low-density amorphous InGaZnO₄ (5.53 g/cm³), O atom (bonded to 1 In, 1 Ga and 2 Zn; 3.05 Å from the defect) at interstitial H (charge -1; as H on metal; nearest metals Zn at 1.7 Å, In at 1.9 Å, Zn at 2.9 Å, In at 2.9 Å and In at 3.4 Å) by LAK on r2SCAN geometries (remark: such values missed their lab check; a learned potential made the glass; usually not the lowest form at this charge) → ¹⁷O QCC (C_Q) -3.24 MHz